formula  system  method  remark  result
amorphous SiO2 with 4.1 OH per nm²  reaction [C2H3O2]* + HfI4 → I* + [C2H3O2]HfI3 at a full inhibitor layer of acetic acid (bound by AcOH + OH* → C2H3O2* + H2O; 3.4 per nm²), 1.45 nm² cell  rev-vdW-DF2//r2SCAN+rVV10  not checked against measurements; one patch of a glass that a learned potential made; the slab has a lower form  E<sub>TS</sub> relative to the separated reactants 0.58 eV; activation energy from the adsorbed state 1.80 eV; final-state energy with products adsorbed, relative to reactants at infinite separation -0.50 eV; reaction energy from the separated reactants to the separated products 0.23 eV
amorphous Si<sub>3</sub>N<sub>4</sub> surface with 4.3 NH<sub>2</sub> nm⁻² and 4.3 NH nm⁻²  reaction N-[C6H12BO2]* + MoCl5 → N-MoCl4* + [C6H12BO2]Cl at a full inhibitor layer of pinacolborane (bound by HBpin + H* → BC6H12O2* + H2; 1.7 per nm²), surface cell area 1.16 nm²  optB88-vdW//r2SCAN+rVV10  not checked against measurements; its edge-sharing tetrahedra may be unusually reactive; one patch of a glass that a learned potential made; the slab has a lower form  E<sub>TS</sub> relative to the separated reactants 1.07 eV; activation energy from the adsorbed state 2.17 eV; final-state energy with products adsorbed, relative to reactants at infinite separation -0.49 eV; reaction energy from the separated reactants to the separated products 0.06 eV
clean W(110) surface  reaction Hf(MeCp)2Me(OMe) → Hf(MeCp)2(OMe)* + Me* (Hf(MeCp)2Me(OMe) = methoxo(methyl)bis(methylcyclopentadienyl)hafnium) at a full inhibitor layer of 3-hexyne (bound by hexyne → C6H9* + ½ H2; 3.4 per nm²), less one molecule per cell,, surface cell area 1.48 nm²  optB88-vdW//r2SCAN+rVV10  not checked against measurements; from a constrained structure, not a true saddle  E<sub>TS</sub> relative to the separated reactants 1.10 eV; activation energy from the adsorbed state 2.26 eV; transition-state energy difference between the inhibited and uninhibited surfaces (inhibited − uninhibited, each at its best site) 3.51 eV
clean Ru(0001) surface  reaction [C4H9S]* + Ru(EtCp)2 → EtCp* + [C4H9S]Ru(EtCp) (Ru(EtCp)2 = bis(ethylcyclopentadienyl)ruthenium) at a full inhibitor layer of butanethiol (bound by BuSH → C4H9S* + ½ H2; 5.7 per nm²), less one molecule per cell,, surface cell area 1.57 nm²  optB88-vdW//r2SCAN+rVV10  not checked against measurements; an inhibitor lifts off the surface, over an unknown barrier; includes a rearrangement of the surface; its electronic state is in doubt; the top may be a constrained point on the way into the layer  E<sub>TS</sub> relative to the separated reactants 2.02 eV
amorphous HfO2 with 6.7 OH per nm²  reaction O-[C3H9Si]* + HfCp(NMe2)3 → O-Hf(C5H5)(NMe2)2* + [C3H9Si]NMe2 (HfCp(NMe2)3 = (cyclopentadienyl)tris(dimethylamido)hafnium) at a full inhibitor layer of (dimethylamino)trimethylsilane (bound by SiMe3(NMe2) + H* → SiC3H9* + C2H7N; 2.5 per nm²), 1.19 nm² cell  r2SCAN+rVV10  not checked against measurements; a higher saddle may lie on the way; from a constrained structure, not a true saddle; one patch of a glass that a learned potential made; the true top may be higher  E<sub>TS</sub> relative to the separated reactants 1.70 eV; activation energy from the adsorbed state 2.56 eV
amorphous Al2O3 with 7.2 OH per nm²  reaction [C2H5O]* + MoO2Cl2 → Cl* + [C2H5O]MoO2Cl at a full inhibitor layer of ethanol (bound by EtOH + OH* → C2H5O* + H2O; 5.4 per nm²), 1.11 nm² cell  r2SCAN+rVV10  not checked against measurements; an unconfirmed saddle; one patch of a glass that a learned potential made; the slab has a lower form  E<sub>TS</sub> relative to the separated reactants -0.50 eV; activation energy from the adsorbed state 0.40 eV